First-principles data

When a surface Ru atom (bonded to 9 Ru, and to N of the adsorbate; 0.1 Å above the adsorbate-free surface's top heavy atom; one of 2 alike) beside intact adsorbed Ta(NMe2)5 on clean (0001) surface of ruthenium (θ = 0.99 nm⁻²) is calculated with r2SCAN on r2SCAN+rVV10 geometries (remark: at best metastable, as a reacted form is lower), the ground-state q$_{Bader}$(Ru) is 0.11 e, the net Bader charge of the core-ionized ruthenium atom, core-hole charge included is -0.17 e and the max–min spread in initial-state Ru 3d5/2 chemical shifts among like atoms is 0.08 eV.
We ran harmonic transition-state theory on r2SCAN+rVV10//rev-vdW-DF2 on the surface reaction ZnI(ads) + H(ads) → Zn(ads) + HI(ads) on Cu(111) (remark: the same calculation in rev-vdW-DF2 missed its lab check on barriers; a lower minimum lies just before the saddle; only an estimate, as no saddle converged) and found that its log10 of the forward rate constant in s⁻¹ at 200 °C, per site at unit coverages is -4.3, its log10 of the forward rate constant in s⁻¹ at 300 °C, per site at unit coverages is -1.0 and its log10 of the forward rate constant in s⁻¹ at 400 °C, per site at unit coverages is 1.3.
When the band of the Hf-N stretch of N bonded to two C and Hf (mixed with the rock of CH3 bonded to N; skeletal bend at N bonded to two C and Hf; the 2nd highest in wavenumber of 3 such; one mode per cell) at the reacting site after the step O-H* + Hf(NEtMe)4 → O-Hf(NEtMe)3* + HNEtMe on Ge(100)-(2×1):H,OH (one of each per dimer, OH at the same end of every dimer in a row) (lateral cell size 1.3 nm²) is calculated with PBEsol (remark: not checked against measurements; the product may have lower forms), the IR intensity per cell with the field normal to the surface is 0.1 km/mol.
When the gas-phase reaction Y(iPr-fmd)3 + NH3 → Y(NH2)(iPr-fmd)2 + HiPr-fmd (iPr-fmd: N,N'-diisopropylformamidinato) is calculated with ωB97M(2)//PBE0-D3(BJ) (remark: not checked against measurements), the heat of reaction at 298 K (ΔH, negative if exothermic) is 129.1 kJ mol⁻¹.
When a vacancy of Al in theta-Al2O3 (C2/m) (in its lowest form at each charge) is calculated with HSE06 (remark: a doubtful state; not checked against measurements), the triple acceptor level (2-/3-) above E$_{v}$ is 2.50 eV, the ∂(ε(-2/-3) − E$_{VBM}$)/∂P is 5 meV/GPa and the linear pressure coefficient of E$_{CBM}$ − ε(-2/-3) is 40 meV/GPa.
We ran PBEsol on antipolar orthorhombic (Pbca) ZrO2 with Ce on 6.25% of the cation sites (clamped to the polar phase's (001) plane at -1% biaxial strain, in its own lowest orientation, one quasi-random Zr30Ce2O64 cell) (remark: not checked against measurements) and found that its energy relative to the polar o-phase (Pca2_1) film is -11.8 meV per formula unit.
We ran HSE06 ΔSCF on r2SCAN geometries on a Zn atom (neighbours O at 1.87, 1.94, 2.00 and 2.07 Å; nearest metal Zn at 3.02 Å; 2.45 Å from the defect) at interstitial H (charge +1; as a hydroxyl; nearest metals Zn at 2.3 Å, Zn at 2.4 Å, Zn at 2.5 Å, Zn at 2.7 Å and Zn at 3.0 Å) in non-crystalline Ga-Zn oxide of metal composition Ga:Zn = 1:5 (remark: not checked against measurements; a learned potential made the glass; without the cell's charged background, about 0.2 eV higher per unit of positive charge) and found that its Zn 2p core-level binding energy shift relative to the Zn average in the defect-free film is -0.18 eV.
When a wurtzite AlN(0001) thin film sandwiched between RhAl(110) electrodes under short-circuit conditions (film thickness 8 cation planes, CsCl-type RhAl electrodes strained to the film, sharp interfaces, single domain, plane index increasing in the direction of P) is calculated with r2SCAN+rVV10 (remark: not checked against measurements; the electrode is strained by up to 6.4%), the N(E$_{F}$) in cation plane 1 is 0.0045 per eV per cation, the N(E$_{F}$) in cation plane 2 is 0.00090 per eV per cation, the N(E$_{F}$) in cation plane 3 is 8.3e-05 per eV per cation, the N(E$_{F}$) in cation plane 4 is 1.3e-05 per eV per cation, the N(E$_{F}$) in cation plane 5 is 4.2e-05 per eV per cation and the N(E$_{F}$) in cation plane 6 is 0.00030 per eV per cation.
When Se-site substitutional CO in a single layer of InSe in vacuum is calculated with r2SCAN+rVV10 (remark: the same atoms are lower as another defect; such values missed their lab check), the donor level (+/0) above E$_{v}$ is 0.65 eV, the donor level (+/0) below E$_{c}$ is 1.42 eV, the (+1/0) transition level referenced to vacuum is -5.62 eV, the acceptor level (0/-) above E$_{v}$ is 1.91 eV, the acceptor level (0/-) below E$_{c}$ is 0.16 eV and the (0/-1) transition level referenced to vacuum is -4.36 eV.
When the HCl/wz-ZnO(10$\bar{1}$0) adsorption system (1.5 molecules nm⁻², initially bare surface) (lateral cell area of 1.34 nm²) is calculated with rev-vdW-DF2//r2SCAN+rVV10, the surface-modification-induced change in vacuum level relative to the electrostatic potential at the slab center is 0.77 eV.
We ran r2SCAN+rVV10 on perovskite CaTiO3 with 2 La for Ca and 2 Ga for Ti in 8 formula units (one quasi-random cell, stress-free, space group Pm) (remark: not checked against measurements) and found that its average length of the bonds to gallium is 1.978 Å, its min. Ga bond length is 1.953 Å, its effective CN of Ga atoms is 6, its largest deviation of Ga from its ideal lattice site is 0.02 Å and its largest deviation of O from its ideal lattice site is 0.45 Å.
When HF$_{2}$⁻-induced splitting of Sn(OH)$_{3}$-OSn(OH)$_{3}$ (SnO$_{2}$ model cluster) at its Sn–O bond under aqueous conditions (3 extra explicit H2O, [etchant] = 1 M, incoming ligand coordinates to the metal first) is calculated with LC-ωPBE-D3(BJ)/SMD//B3LYP-D4 (remark: this method missed its lab check; the change with temperature is unreliable; the metal has fewer neighbors than in many solids, so may react far more easily than its film; the metal may hold too few waters; ωB97M-V's barriers on metals are below measured ones; forms with a further bridge, which can be much lower, were left out), the per-bond log10 TST rate (rate in s⁻¹) for 1 M etchant at T = 80 °C is 6.3.